Computed values

## trimolybdenum silicide [#223], Pd diffusion via vacancies, substituting for Mo, as a complex with a vacant Mo site
r2SCAN results
Bader charge of Pd in the lowest-energy configuration: -0.53 e
μ(Pd) in the lowest-energy state: 0 μ_B
ground-state relaxation volume: -6.3 Å^3
shortest Pd–Si interatomic distance in the most stable configuration: 2.54 Å
shortest Pd–Mo interatomic distance in the most stable configuration: 2.75 Å

## trinickel silicide [#221], Pd diffusion via vacancies, substituting for Ni, as a complex with a vacant Ni site
r2SCAN results
Bader charge of Pd in the lowest-energy configuration: -0.56 e
μ(Pd) in the lowest-energy state: 0 μ_B
ground-state relaxation volume: 1.9 Å^3
shortest Pd–Si interatomic distance in the most stable configuration: 2.43 Å
shortest Pd–Ni interatomic distance in the most stable configuration: 2.48 Å

## iridium monosilicide [#62], one excess Pd atom, occupying an Ir site after displacing its Ir atom
r2SCAN results
net Bader charge of palladium: -0.30 e
μ(Pd): 0 μ_B
defect relaxation volume: 20.3 Å^3
closest Pd-Si contact: 2.44 Å
closest Pd-Ir contact: 2.78 Å

## Ti2AlC [#194], Pd diffusion via vacancies, substituting for Al, as a complex with a vacant Al site
r2SCAN results
Bader charge of Pd in the lowest-energy configuration: -1.74 e
μ(Pd) in the lowest-energy state: 0 μ_B
ground-state relaxation volume: -1.7 Å^3
shortest Pd–Ti interatomic distance in the most stable configuration: 2.83 Å
shortest Pd–Al interatomic distance in the most stable configuration: 2.86 Å

## tungsten semicarbide [#162], Pd diffusion via vacancies, substituting for W, as a complex with a vacant W site
r2SCAN results
Bader charge of Pd in the lowest-energy configuration: -0.16 e
μ(Pd) in the lowest-energy state: 0 μ_B
ground-state relaxation volume: -3.6 Å^3
shortest Pd–C interatomic distance in the most stable configuration: 2.16 Å
shortest Pd–W interatomic distance in the most stable configuration: 2.81 Å